* NiAl$_{2}$ (space group Fm$\bar{3}$m): rSCAN volume per atom 15 Å^3/atom
* Ca3MgS2O2 (space group Cmmm): PBEsol volume per atom 18 Å^3/atom
* Fe6In2SnPb3 (space group Imm2): r²SCAN (remark: not the ground state) volume per atom 20 Å^3/atom
* Li$_{8}$O$_{2}$BrCl$_{3}$ (space group Amm2): r²SCAN volume per atom 14 Å^3/atom
* zinc orthostannate (space group Cmmm): LDA volume per atom 11 Å^3/atom
* Nb$_{2}$MoWSe$_{8}$ (space group Pm): GFN1-xTB (tight binding) (remark: doubtful: it relaxed to a cell whose proportions differ from the given one's by over 8%) volume per atom 18 Å^3/atom
* Sc$_{3}$HfCu$_{2}$ (space group P4/mmm): PET-OMat-S (machine-learned potential) volume per atom 19 Å^3/atom
* FeZn (space group P4/mmm): r²SCAN volume per atom 13 Å^3/atom
* Bi$_{2}$OS$_{2}$ (space group C2/m): rVV10 volume per atom 24 Å^3/atom
* ordered WSe$_{1.5}$Te$_{0.5}$ (space group Pm): r²SCAN+D3(BJ) volume per atom 23 Å^3/atom
* Ag$_{3}$Zn$_{6}$Ga$_{2}$BO$_{12}$ (space group I222): PBEsol volume per atom 12 Å^3/atom
* Pd$_{8}$Sn$_{3}$ (space group C2/m): PBEsol volume per atom 16 Å^3/atom
* Fe$_{4}$Pt$_{2}$Pd$_{3}$ (space group C2/m): r²SCAN volume per atom 14 Å^3/atom
* Mn$_{3}$Ir$_{3}$Co$_{3}$Pb$_{2}$Si (space group Imm2): r²SCAN volume per atom 14 Å^3/atom
* BeMg2TeSeS (space group Cm): r²SCAN+D4 volume per atom 24 Å^3/atom
* Hf$_{3}$WC$_{4}$ (space group C2/m): MACE-MPA-0 (machine-learned potential) volume per atom 12 Å^3/atom